Calculated properties

Within PBEsol ΔSCF on r2SCAN+rVV10 geometries, a surface O atom (bonded to Si, and to Hf of the adsorbate; 0.4 Å below the adsorbate-free surface's top heavy atom) beside the adsorbed product of the step O-Hf(NEtMe)3* + H2O2 → O-Hf(NEtMe)2(OOH)* + HNEtMe (earlier: Hf(NEtMe)4 binds at O-H and loses NEtMe as HNEtMe) on (101) face of alpha-cristobalite SiO2 carrying 4.9 hydroxyls per square nanometre as single silanols (coverage 0.61 per nm²) (remark: its lab check passed, but had no case like this; the product may have lower forms) is found to have a core-level O 1s binding energy (from the vacuum level of the adsorbate-free surface, calibrated to one measured line) of 536.33 eV and a core-level O 1s binding-energy shift (relative to the substrate's own line) of -1.61 eV.